Calculated properties

[harmonic transition-state theory on rev-vdW-DF2] H-transfer step from adsorbed CH3CH2I to the Pt(111) surface, CH3CH2I* → CH2CH2I* + H* (remark: this method missed its lab check on barriers; further bonds break past the saddle): log10 of the forward rate coefficient in s⁻¹ at 200 °C = 11.0, log10 of the forward rate coefficient in s⁻¹ at 300 °C = 11.2, log10 of the forward rate coefficient in s⁻¹ at 400 °C = 11.5, lg(k_rev/s⁻¹) at 300 °C, site-normalised, unit coverages = 10.6, log10 of the fraction of gas-phase collisions with the surface that lead to reaction at 300 °C = 0.0
[HSE06 ΔSCF on r2SCAN+rVV10 geometries] hydroxylated (0001) surface of α-Al2O3 with OH coverages of 5.1 nm⁻² (terminal) and 5.1 nm⁻² (bridging), C atom (in C2H8N, which has no bond to the surface; bonded to 3 H and N; one of 2 alike) of reacted HNMe2 (turned into C2H8N (with H from the slab, with no bond to the surface)), at a coverage of 0.73/nm² (remark: other products may be lower): C 1s BE (vs. E_vac of the adsorbate-free surface, one-point calibration to experiment) = 292.65 eV